{"compound": "4H-zinc(II) sulfide", "system": "Ru(Zn) (site 2 of 2), 1/16 substitution", "method": "DFT-r2SCAN", "lattice parameter a [Å]": 3.801, "cell parameter along the c axis [Å]": 12.52, "average of the 4 shortest interatomic distances from the doping site [Å]": 2.346, "change in cell volume per atom [%]": 0.065}